| Compound | Space group | Theory | Result |
|---|---|---|---|
| Ir3MgSc4 | R-3m | r2SCAN | formation enthalpy -0.9 eV atom⁻¹ |
| Sn2AuPd3 | Pmc21 | r2SCAN | Pd-4d N(EF) per eV per Pd atom 0.21; Au-5d N(EF) per eV per Au atom 0.081; Sn-5s N(EF) per eV per Sn atom 0.096; Sn-5p N(EF) per eV per Sn atom 0.34 |
| C14H14CuN4O6 | P-1 | r2SCAN+rVV10 | C–H nearest-neighbor distance 1.08 angstrom; C–N nearest-neighbor distance 1.16 angstrom; C–O nearest-neighbor distance 1.24 angstrom; minimum C–C interatomic distance 1.40 angstrom; Cu–O nearest-neighbor distance 1.95 angstrom |
| Bi4SeS2 | R-3m | r2SCAN+rVV10 | real permittivity ε′ at 633 nm 12; optical dielectric constant (imaginary part, 633 nm) 13 |